crystal  system  theory  length of the new Ge-Br bond in the product (shorter of two) [Å]  length of the new Ge-Br bond in the product (longer of two) [Å]
Ge(100)-(2×1), with one Br on each dimer atom  etch step (*Ge)2(*GeBr)GeBr + Br2(g) → (*Ge)2GeBr2 + *GeBr2 (Br2 breaking the Ge-Ge dimer bond), 1.28 nm² cell  r2SCAN+rVV10  2.37  2.39